First-principles data

The band of the symmetric Si-C stretch of CH3 bonded to Si (mixed with the symmetric Si-O stretch of O bonded to two Si; one mode per cell) at the reacting site before the step O-SiMe3* + ZrCl4 → O-ZrCl3* + SiMe3Cl (earlier: SiMe3(NMe2) binds at O-H and loses NMe2 as HNMe2) on α-cristobalite SiO₂(101) surface with 4.9 single silanol groups per nm² (slab model with a cell area of 1.6 nm²) was studied in r2SCAN+rVV10 (remark: not checked against measurements; less sure, as it couples to atoms that were held), where its infrared intensity (per cell, field normal to the surface) equals 5.8 km/mol.
The band of the antisymmetric Mo-O stretch of O bonded to two Hf and Mo (mixed with the symmetric Hf-O stretch of O bonded to two Hf and Mo; the lower in wavenumber of 2 such; one mode per cell) at the reacting site after the step O-H* + O-MoO2Cl* → (O)2MoO2* + HCl (earlier: MoO2Cl2 binds at O-H and loses Cl as HCl) on hydroxylated (001) surface of monoclinic HfO₂ with 7.6 bridging OH groups per nm² (slab model with a cell area of 1.1 nm²) was studied in r2SCAN+rVV10 (remark: such values missed their lab check in r2SCAN+rVV10; the product may have lower forms; less sure, as it couples to atoms that were held), where its harmonic wavenumber equals 555 cm-1.
Be/Ti co-doped rocksalt AlN with 25% Be and 25% Ti on the cation sites (0 GPa, Al₂₄Be₁₂Ti₁₂N₄₈ quasirandom supercell, single configuration) was studied in r2SCAN+rVV10 (remark: this method missed its lab check), where its energy relative to the wurtzite phase equals 199.9 meV per formula unit.
Within optB88-vdW//rev-vdW-DF2, the reaction HfH(NH2)(Cp)* → HfH(Cp)* + NH2* on Hf/N-terminated HfN(100) (remark: the same calculation in rev-vdW-DF2 missed its lab check) is found to have an activation barrier from the adsorbed reactant of 1.25 eV.
Cd migration by the vacancy mechanism in ZrB2 (P6/mmm) (on Zr's site, paired with a vacancy of Zr) was studied in optB86b-vdW on r2SCAN geometries (remark: not checked against measurements; may not be converged with the cell's size), where its solute-vacancy binding energy (positive if they attract) equals -0.02 eV.
A C atom (bonded to 3 H, and to 2 Mo of the surface) of intact adsorbed AlHMe2 on bare Mo(110) (coverage 0.89 per nm²) was studied in r2SCAN on r2SCAN+rVV10 geometries (remark: partly dissociated, with a bond stretched by over 18%; at best metastable, as a reacted form is lower), where its Bader charge of C (ground state) equals -0.59 e, its Bader charge of C (with the core hole, counting its charge) equals -1.26 e and its adsorbate's gain of Bader electrons with the core hole (which overstates the charge transfer) equals 0.59.
Within HSE06 on r2SCAN geometries, an O atom (bonded to 1 Ga and 2 Zn; to 1 Ga and 3 Zn without the defect; 2.42 Å from the defect) at interstitial H (charge +1; as a hydroxyl; nearest metals Zn at 2.3 Å, Zn at 2.4 Å, Zn at 2.4 Å, Zn at 2.6 Å and Ga at 3.6 Å) in amorphous oxide of Ga and Zn in the atomic ratio 1:1 (remark: such values missed their lab check; a learned potential made the glass; the sign means little, as η is near 1) is found to have a quadrupole coupling C_Q of ¹⁷O of 3.93 MHz.
A Ga atom (bonded to 5 O; 2.72 Å from the defect) at interstitial H (charge -1; as a hydroxyl; nearest metals Ga at 2.3 Å, Ga at 2.6 Å, In at 2.6 Å, Ga at 2.7 Å and In at 2.7 Å) in amorphous oxide of In and Ga in the atomic ratio 1:1 was studied in HSE06 on r2SCAN geometries (remark: such values missed their lab check; a learned potential made the glass; metals trap two of the electrons, and in HSE06 such forms are almost never as stable as charge +1; includes a lasting rearrangement of the glass), where its quadrupole coupling C_Q of ⁷¹Ga equals 9.5 MHz.
Within DFT-HSE06, a Gd-for-Al substitution in zinc-blende aluminum phosphide (atoms exchanged with reservoirs of the pure elements) (remark: not converged with the cell's size; the guest's 4f shell is frozen; not checked against measurements) is found to have a formation energy with Fermi level at valence band top (charge +2) of -0.07 eV.
Within r2SCAN with semicore states, an O atom (bonded to 1 Ga and 2 Zn at 1.86 to 2.06 Å) in amorphous oxide of Ga and Zn in the atomic ratio 2:1 (defect-free quenched configuration #7) (remark: such values missed their lab check; a learned potential made the glass) is found to have a quadrupole coupling C_Q of ¹⁷O of 3.76 MHz.
An O atom (bonded to 3 In and 1 Zn at 2.07 to 2.37 Å) in amorphous oxide of In and Zn in the atomic ratio 2:1 (defect-free quenched configuration #8) was studied in r2SCAN with semicore states (remark: such values missed their lab check; a learned potential made the glass), where its quadrupole coupling C_Q of ¹⁷O equals -2.63 MHz.
Within DFT-r2SCAN, vacancy-assisted Pt migration in TaB₂ (tantalum diboride) (No. 191) (substitutional on the Ta site, paired with V_Ta) (remark: not checked against measurements; the ideal crystal is unstable in this method; activation energies built on it missed their lab check) is found to have a migration barrier (within the (001) plane) of 5.18 eV, a upper bound on the migration barrier (in all three dimensions) of 7.58 eV and a top of the highest hop in which the guest moves (above the lowest guest-vacancy pair) of 5.18 eV.